Calculated properties

isolated W adatom at the B-type step (triangular microfacet) on Ru(0001) by r2SCAN+rVV10 (remark: this method missed its lab check on barriers; the adatom is metastable, as it's lower once it enters or rearranges the surface; the program warned about an electronic state; the slab's magnetism may be an artefact) -> hopping activation energy on the upper side of the step, on the terrace 0.634 eV, energy barrier for hops parallel to the step, at its lower edge 0.878 eV, step-descent barrier by hopping, from the upper step edge 1.144 eV, additional step-edge barrier for hopping down, taken as descent saddle energy minus terrace saddle energy 0.758 eV, exchange barrier for interlayer transport down the step, measured from the upper-edge site 0.458 eV
molybdenum mononitride (MoN) (Pnma), Au dissolved, rich limits set by the pure elements or spontaneous vacancies, ignoring other compounds by PBEsol on r2SCAN geometries (remark: the same calculation in r2SCAN missed its lab check; the perfect host can distort, which makes this less sure; this route is in doubt) -> equilibrium activation energy Q for diffusion via Mo vacancies in the Mo-rich limit, measured from its lowest-energy site 3.53 eV, Q (V_Mo mechanism, equilibrium, N-rich, from the most stable site) 2.46 eV
sapphire (alumina), N_O-Cl_O pair, charge +1, spin 1/2, about C1 symmetry, nucleus: Al with 4 O at 1.75 to 2.13 Å, 1 N at 2.02 Å and 1 Cl at 2.15 Å, 2.02 Å from the atom with the most spin by PBEsol on HSE06 geometries -> ²⁷Al nuclear quadrupole coupling constant (NQCC) 7.71 MHz, Voronoi atomic spin population ρ 0.009 electrons
hafnium silicate (HfSiO4) (I4_1/amd), Ti_Hf-F_O pair, charge 0, Cs symmetry by PBEsol at r2SCAN's lattice -> F–Si bond length at the defect 1.652 Å